1. Si(100)-(2×1), with one H on each dimer atom, etch step (*Si)2(*SiH)Si(OH) + HF(g) → (*Si)2SiF(OH) + *SiH2 (HF breaking the Si-Si dimer bond), 1.18 nm² cell: transition-state theory on r2SCAN+rVV10 (remark: this method missed its lab check on barriers) log10 r (r in s⁻¹ per free site) from the gas phase at 1 Torr, 25 °C -13.7, log10 r (r in s⁻¹ per free site) from the gas phase at 1 Torr, 250 °C -6.6, log10 r (r in s⁻¹ per free site) from the gas phase at 1 Torr, 600 °C -2.7, common logarithm of the elementary-step rate constant in s⁻¹ at 25 °C, referenced to the adsorbed state -12.2, common logarithm of the elementary-step rate constant in s⁻¹ at 250 °C, referenced to the adsorbed state -1.5, common logarithm of the elementary-step rate constant in s⁻¹ at 600 °C, referenced to the adsorbed state 4.2
2. α-cristobalite SiO2(101) with 4.9 Q3 silanols (single Si-OH) per nm², reaction O-Hf(C5H5)2Cl* + H2O → O-Hf(C5H5)2(OH)* + HCl (co-reactant's ligand exchange; following O-H* + HfCp2Cl2 → O-Hf(C5H5)2Cl* + HCl; the grafted Hf is bonded to one O of the surface), cell cross-section 1.63 nm² parallel to the surface: transition-state theory on rev-vdW-DF2//r2SCAN+rVV10 (remark: r2SCAN+rVV10 missed its lab check on barriers; a higher saddle may lie on the way; the products lie above the transition state) log10 r (r in s⁻¹ per free site), from the gas phase at 1 Torr and 100 °C -2.7, log10 r (r in s⁻¹ per free site), from the gas phase at 1 Torr and 200 °C -1.8, log10 r (r in s⁻¹ per free site), from the gas phase at 1 Torr and 300 °C -1.2, log10 r (r in s⁻¹ per free site), from the gas phase at 1 Torr and 400 °C -0.7, log k (base 10, s⁻¹) referenced to the adsorbed state, T = 100 °C 0.3, log k (base 10, s⁻¹) referenced to the adsorbed state, T = 200 °C 2.9
3. adsorbate-free Si0.5Ge0.5(001)-(2×1) with its in-plane lattice constrained to that of Si (−2.0%), reaction SiH4(g) → SiH3* + H* (dissociative adsorption; SiH3 goes to the Si atom and H to the Ge atom) at the two atoms of one dimer (bare Si and bare Ge), cell cross-section 2.36 nm² parallel to the surface: transition-state theory on r2SCAN+rVV10 (remark: this method missed its lab check on barriers; one random arrangement of the alloy) log10 r (r in s⁻¹ per free site), from the gas phase at 1 Torr and 400 °C 1.6, log10 r (r in s⁻¹ per free site), from the gas phase at 1 Torr and 600 °C 2.0, log10 r (r in s⁻¹ per free site), from the gas phase at 1 Torr and 800 °C 2.3, log10 r (r in s⁻¹ per free site), from the gas phase at 1 Torr and 1000 °C 2.5, log k (base 10, s⁻¹) referenced to the adsorbed state, T = 400 °C 8.6, log k (base 10, s⁻¹) referenced to the adsorbed state, T = 600 °C 9.4
4. germanium (100) surface in the 2×1 reconstruction with one hydrogen atom at each end of every dimer, etch step (*Ge)2(*GeH)GeF + H2O(g) → (*Ge)2GeF(OH) + *GeH2 (H2O breaking the Ge-Ge dimer bond), computational cell spanning 1.28 nm² in the surface plane: transition-state theory on HSE06-D3(BJ)//r2SCAN+rVV10 with a ωB97M-V cluster correction (remark: r2SCAN+rVV10 missed its lab check on barriers) log₁₀ of the barrier-crossing rate (s⁻¹ per free site) from the gas phase at 25 °C and 1 Torr -11.7, log₁₀ of the barrier-crossing rate (s⁻¹ per free site) from the gas phase at 250 °C and 1 Torr -5.6, log₁₀ of the barrier-crossing rate (s⁻¹ per free site) from the gas phase at 600 °C and 1 Torr -2.3, decadic logarithm of the barrier-crossing rate constant in s⁻¹ from the adsorbed state at 25 °C -7.2, decadic logarithm of the barrier-crossing rate constant in s⁻¹ from the adsorbed state at 250 °C 0.8, decadic logarithm of the barrier-crossing rate constant in s⁻¹ from the adsorbed state at 600 °C 5.1